dissociation step H$_2$(a) → 2 H(a) on Rh(211) bearing an adlayer of 2.2 EtCp per square nanometre, lateral cell area: 1.78 nm² | rev-vdW-DF2 (remark: the layer rearranges into a higher form than its reference, and a lower one may exist; the search may have missed a lower arrangement of the layer) | breaking H–H bond length in the transition state: 1.18 angstrom | ν‡ (magnitude of the imaginary frequency, fixed slab): 646 cm⁻¹ | net QTAIM charge on the adsorbate in the transition state: -0.08 e | ZPE correction to the forward barrier: -0.03 eV